Simulation summary

When a Si–Li defect pair (Si_{Al}–Li_{Al}) in w-AlN (charge-state-specific ground-state geometry) is calculated with hybrid DFT (HSE06) (remark: the spin is unsure; not checked against measurements), the transition level above the valence band top at a hydrostatic volume change of -1.5% (+1/0) is 0.618 eV, the transition level above the valence band top at a hydrostatic volume change of +1.5% (+1/0) is 0.672 eV, the transition level above the valence band top at -2% biaxial strain in the (001) plane (+1/0) is 0.827 eV, the transition level above the valence band top at +2% biaxial strain in the (001) plane (+1/0) is 0.484 eV, the transition level above the valence band top at -1% strain under uniaxial stress along [100] in the most favourable orientation (+1/0) is 0.701 eV and the transition level above the valence band top at +1% strain under uniaxial stress along [100] in the most favourable orientation (+1/0) is 0.615 eV.

When a C–C defect pair (Cᵢ–C_{Si}) in 4H-SiC (charge-state-specific ground-state geometry) is calculated with hybrid DFT (HSE06) (remark: the spin is unsure; not checked against measurements), the transition level above the valence band top at a hydrostatic volume change of -1.5% (+1/0) is 1.634 eV, the transition level above the valence band top at a hydrostatic volume change of +1.5% (+1/0) is 1.605 eV, the transition level above the valence band top at -2% biaxial strain in the (001) plane (+1/0) is 1.544 eV, the transition level above the valence band top at +2% biaxial strain in the (001) plane (+1/0) is 1.519 eV, the transition level above the valence band top at -1% strain under uniaxial stress along [100] in the most favourable orientation (+1/0) is 1.546 eV and the transition level above the valence band top at +1% strain under uniaxial stress along [100] in the most favourable orientation (+1/0) is 1.578 eV.